Computed values

uncoated rutile-phase SnO$_{2}$(110), ordered monolayer of the thiol C11H25NS (R-SH → RS* + H*, R = 11-aminoundecyl, H* on a surface anion), surface density 3.11 molecules per nm², 2 in each cell
functional: rev-vdW-DF2
remark: this kind of calculation missed its lab check; sensitive to the slab's thickness; such tilts were far too large
average tail tilt angle from the surface normal: 55.5 °